WTiSiGe3 (space group C2, #5) by PET-OMAD-S (machine-learned potential) (remark: without LO-TO splitting) => highest-frequency Γ mode without LO–TO splitting 348 cm-1
IrCu2 (space group P-62m) by PBEsol (remark: without LO-TO splitting) => highest-frequency Γ mode without LO–TO splitting 231 cm-1
Ca2CdZnSe2S2 (space group C2, #5) by PBEsol (remark: without LO-TO splitting) => highest-frequency Γ mode without LO–TO splitting 283 cm-1
Er2AsO2 (space group I4/mmm, #139) by SevenNet-l3i5 (machine-learned potential) (remark: without LO-TO splitting) => highest-frequency Γ mode without LO–TO splitting 571 cm-1
Sc2S3 (space group C2/m, #12), [010] axis strained uniaxially by -2.25% by r2SCAN (remark: without LO-TO splitting) => highest-frequency Γ mode without LO–TO splitting 382 cm-1
HgBr3 (space group C2, #5) by HSE06 (remark: doubtful: it relaxed to a cell whose proportions differ from the given one's by over 8%; without LO-TO splitting) => highest-frequency Γ mode without LO–TO splitting 182 cm-1
AlB2-type ScZn2, -2% (0001) biaxial strain by PET-OMat-S (machine-learned potential) (remark: without LO-TO splitting) => highest-frequency Γ mode without LO–TO splitting 233 cm-1
LaLuSe3 (space group Pnma, #62) by r2SCAN+D3(BJ)-ATM (remark: without LO-TO splitting) => highest-frequency Γ mode without LO–TO splitting 211 cm-1